Simulation summary

Calculations on Fe8Co2Ge (C2/m, no. 12) with r²SCAN (remark: 29% if the elements aren't told apart) yield a share of the equilibrium shape on its main form of face of 16 %.
With r2SCAN+rVV10, we obtain for TlSbSeS (P-1, no. 2) a formation energy of -0.39 eV per atom.
With r2SCAN+rVV10, we obtain for a neutral tellurium-site vacancy in TmAgTe2 (P-421m, no. 113) (remark: 4f moments left out) a change of the net moment by a vacancy of 0.00 μB.
Calculations on a neutral O vacancy in IrTaO4 (Cmmm) (O-rich) with r²SCAN yield a formation energy of 4.13 eV.
With HSE, we obtain for RaTi2O5 (Pnma) a computed least direct gap of 5.13 eV, a density of 5.63 g/cm³ and an energy above competing phases of -24 meV/atom.
Calculations on V2C (Pbcn) with r²SCAN yield a density of 5.84 g/cm³, an energy above competing phases of 9 meV/atom, a cohesive energy of 6.20 eV/atom and a states at Fermi level of 0.46 per eV per atom. Experimentally, V2C (hexagonal, P63/mmc) has a density of 5.75 g/cm³ (theoretical (fully dense)).
With RPBE, we obtain for the (100) surface of Ni20Sn3B6 (Fm-3m) (no spin) a surface energy of 1.68 J/m².
With DD-r2SCANH with spin-orbit coupling, we obtain for LiAgTiF6 (P321, no. 150) an excess of the least direct gap over the band gap by DD-r2SCANH of 0.00 eV.
Calculations on PrCo4B (P6/mmm) with r²SCAN yield a formation energy of -0.10 eV per atom.
With r2SCAN+rVV10, we obtain for Cs2Cu2SnTe4 (Ibam, no. 72) a formation energy of -0.59 eV per atom.
Calculations on CsPb2I5 (I4/mcm, no. 140) with r2SCAN+rVV10 yield a bulk modulus of 16 GPa.
Calculations on the (121) Rb3W2N5 surface (I41, no. 80) with r²SCAN (remark: perhaps lowered by a distortion) yield a surface energy of 0.88 J/m².
With r²SCAN, we obtain for Zr2CuGa3 (Cm) a net magnetic moment of 0.00 μB per atom.
Calculations on CaNi3Ga2 (P6/mmm, no. 191) with r2SCAN+rVV10 yield a density of 6.72 g/cm³, an energy above competing phases of 12 meV/atom, a cohesive energy of 4.28 eV/atom and a states at Fermi level of 0.36 per eV per atom.
Calculations on Ga4GeSb2Se (I-42m, no. 121) with r²SCAN yield a computed band gap of 0.33 eV.
With GGA-PBEsol, we obtain for the (111) ZrNi4Sn surface (F-43m, no. 216) (spin polarization neglected) a surface energy of 1.79 J/m².